DFT results

H5NCl2 (space group Imm2), at 4 GPa / r2SCAN+D3(BJ) / volume per atom 11.6 Å³/atom
triclinic Au1 H1 S1 (space group P-1) / SCAN+rVV10 / E_form -0.11 eV atom⁻¹
CaLaPd2As2 (space group P-3m1), +3.6% uniaxial strain along [11-20], other dimensions held / DFT-HSE06 / calculated band-gap energy 0.00 eV
I-copper tungsten sulfide / optB88-vdW / volume per atom 21.6 Å³/atom
tetragonal Ba2 N4 Ti1 Zr1 (space group P4mm) / HSE03 / calculated band-gap energy 1.72 eV
V6N2O (space group P-31m) / DFT-r2SCAN / calculated band-gap energy 0.00 eV
BaNiSn2Ge (space group I4mm) / DFT-r2SCAN / density 7.085 g/cc / average nearest-neighbor distance ⟨dNN⟩ 2.679 Å / lattice parameter along the a axis 4.708 Å / c 10.70 Å / mean distance between the barium site and the 17 closest atoms 3.571 Å
Sr4SnTe5 (space group R-3m) / DFT-HSE06 / lattice parameter along the a axis 4.693 Å / c 57.56 Å / density 5.023 g/cc / average nearest-neighbor distance ⟨dNN⟩ 3.309 Å
orthorhombic scandium oxysulfide (Sc2O2S) (space group Immm) / DFT-HSE06 / calculated band-gap energy 3.84 eV
tetragonal Ba1 Cu1 Sn3 (space group I4mm), +1% biaxial (100) strain at constant perpendicular cell length / r2SCAN+SOC / calculated band-gap energy 0.00 eV
VCo3Al2 (space group P4/mmm), +1.2% uniaxial strain along [001] / DFT-PBEsol / net magnetic moment μ 0.35 μB per atom
monoclinic Pt1 S5 Se1 Sn2 (space group Cm) / r2SCAN+rVV10 / highest Gamma-point phonon wavenumber of the calculated cell 331.4 cm-1 / formation energy referenced to the P-31m phases of Sn2PtSe6 and Sn2PtS6 2.604 meV atom⁻¹
rhombohedral ordered Si2.5Ge1.5C (space group R3m), under 2 GPa / DFT-HSE06 / calculated band-gap energy 0.00 eV
orthorhombic S1 Se1 Si1 (space group Cmmm) / rev-vdW-DF2 (remark: without LO-TO splitting) / highest-frequency Γ mode without LO–TO splitting 571 cm-1
tetragonal ordered Sc0.75In0.25N (space group P4/mmm), ε = +1.5% along [001], all other strain components zero / DFT-r2SCAN / calculated minimum direct band gap 0.746 eV
δ-tungsten mononitride, +2% biaxial (10-10) strain at constant perpendicular cell length / DFT-HSE06 / lowest Γ-point phonon frequency excluding acoustic modes (imaginary reported as negative) 422.0 cm-1
orthorhombic Ag10 Au1 Pt1 (space group Fmmm) / EAM (force field) / vt (polycrystal) 1.660 km s⁻¹ / θD from the mean sound velocity 217.9 K
cubic Ca1 Cd3 (space group Pm-3m) / DFT-PBEsol / density 6.619 g/cc / average nearest-neighbor distance ⟨dNN⟩ 3.223 Å / lattice parameter along the a axis 4.558 Å / mean distance between the cadmium site and the 12 closest atoms 3.223 Å
orthorhombic Au1 Cd5 Pd2 (space group Cmmm) / TM (remark: doubtful: the cell and its end members may not have kept one structure) / formation energy referenced to the I4/mmm phases of PdAu3 and PdCd3 -41.36 meV atom⁻¹
SrMgZnGa2 (space group I-4m2), at 1 GPa / DFT-HSE06 (remark: without LO-TO splitting) / highest-frequency Γ mode without LO–TO splitting 246 cm-1
rhombohedral Ge8 S3 Se1 Te4 (space group R-3m) / PET-OMat-S (machine-learned potential) / elastic stiffness constant C44 46.61 GPa / Poisson's ratio from the Hill-averaged bulk and shear moduli 0.234 / polycrystalline longitudinal sound velocity 3.851 km s⁻¹ / vt (polycrystal) 2.269 km s⁻¹ / θD from the mean sound velocity 260.0 K
orthorhombic potassium calcium bromide (KCaBr3) (space group Cmcm), under biaxial strain of -0.75% in the (001) plane / DFT-HSE06 / lattice parameter along the a axis 4.256 Å / unit-cell parameter b 14.24 Å / c 10.84 Å / density 3.226 g/cc / average nearest-neighbor distance ⟨dNN⟩ 2.979 Å / shortest center-to-vertex distance in the Ca coordination polyhedron 2.891 Å
cubic Ca3 O1 Si1 (space group Pm-3m) / DFT-HSE06 / lattice parameter along the a axis 4.702 Å / density 2.624 g/cc / average nearest-neighbor distance ⟨dNN⟩ 2.546 Å / mean nearest-neighbour (NN) distance of silicon for a coordination number of 12 3.325 Å
2H-cuprous aluminate, under biaxial strain of -0.8% in the (10-10) plane / HSEsol / calculated band-gap energy 3.69 eV
orthorhombic ordered Sc0.8Ga0.2N (space group Immm) / mBJ / calculated minimum direct band gap 1.768 eV
LaMo2Sn2C (space group P4/mmm) / vdW-DF3-opt2 / volume per atom 19.3 Å³/atom
orthorhombic C1 N2 Ta1 W2 (space group Amm2) / DFT-PBEsol / lowest Γ-point phonon frequency excluding acoustic modes (imaginary reported as negative) 126.1 cm-1 / e-ph coupling constant 0.591 / 300 K electron mean free path 4.991 nm
orthorhombic Co2 Mo1 Nb3 (space group Fmm2) / DFT-PBEsol / polycrystalline longitudinal sound velocity 6.052 km s⁻¹ / vt (polycrystal) 2.959 km s⁻¹ / θD from the mean sound velocity 404.1 K
ZnYScAl (space group F-43m) / OFR2 / volume per atom 20.6 Å³/atom
tetragonal Li4 S4 Zr1 (space group I-42m) / optB88-vdW / volume per atom 22.0 Å³/atom
orthorhombic Au1 Cl1 S2 (space group C2221) / r2SCAN+D3(BJ) / lattice parameter along the a axis 8.264 Å / unit-cell parameter b 11.05 Å / c 4.266 Å / density 5.056 g/cc / average nearest-neighbor distance ⟨dNN⟩ 2.170 Å / mean nearest-neighbour (NN) distance of gold for a coordination number of 4 2.411 Å
trigonal ordered Si0.5Ge0.5 (space group P3m1), +4.5% biaxial (0001) strain at constant perpendicular cell length / DFT-PBEsol / lowest Γ-point phonon frequency excluding acoustic modes (imaginary reported as negative) 56.51 cm-1